DFT results

compound, case, functional, remark, E_vac − E_F [eV]
TaW2S4Se2, "vanadium on the tantalum site in a sheet, 1/5 substitution", TM, doubtful, 5.36